Calculated properties

[WC] Fe3MnTe4 [P-43m] (remark: not the ground state): volume per atom = 21.3 A^3/atom
[r2SCAN meta-GGA] Pt2BiSbSe2 [Pm]: volume per atom = 23.2 A^3/atom
[r²SCAN+rVV10] Al4Pt2Ru [R-3m] (remark: doubtful: it includes the strain energy of another functional's geometry): formation enthalpy = -1.02 eV atom⁻¹
[HSE06 hybrid DFT] Pb2SnS2Te [P3m1], neutral S interstitial, 36-atom cell: maximum atomic displacement in the host lattice = 1.069 Å
[r²SCAN+SOC] Ni2ScP2 [P-3m1], Nb on the Sc site, 1 in 6: ΔE_sub = 1.15 eV
[r2SCAN meta-GGA] IGZO [R3m], Re on the In site, 1 in 4 (remark: doubtful: the moment doesn't fit the electron count, so bands are partly filled on this k-mesh): total spin magnetic moment of the cell = 2.688 μ_B, highest spin magnetic moment among all atomic sites = 2.321 μ_B
[GGA-PBEsol] AlPt3Mg2 [Cmmm], (010)-oriented surface, 12.3 Å film: calculated bandgap = 0.00 eV
[PET-MAD-S 1.6 (machine-learned potential)] In4CuIr [P4/mmm], neutral Ir monovacancy, 24-atom cell, from the pure elements: formation enthalpy = 1.05 eV